DFT results

Compound, Space group, Case, Functional, Remark, Surface energy σ [J/m^2]
ScTi5N4, Pmmm, (130) surface, r2SCAN, -, 1.67
CsP3Th2, P-3m1, "(0001)-oriented surface, another cut", r2SCAN+rVV10, may be polar, 0.96
AgCa2O6Re, P21/c, (10-1)-oriented surface, r2SCAN, -, 0.78
GaLi7N6Zn4, C222, (111)-oriented surface, r2SCAN, may be polar, 1.19
AlWO4, P21/c, (110) surface, r2SCAN+U, -, 1.18
SSeZr, P-3m1, (01-14)-oriented surface, r2SCAN, -, 0.40
Hf3MgN4, Pm-3m, (100)-oriented surface, r2SCAN, -, 1.61
Ag9Ta8O24, R-3, (0001) surface, r2SCAN, -, 0.31
Ge5N18Ti10, Cm, (001)-oriented surface, r2SCAN, -, 0.04
Al2Rh, Fm-3m, (111)-oriented surface, r2SCAN, -, 1.30
Cu2LiO4Sb, C2/c, (22-3)-oriented surface, r2SCAN, -, 0.61
ordered TlMg3.5Zn7.5Te12, P1, (1-10)-oriented surface, r2SCAN, -, 0.27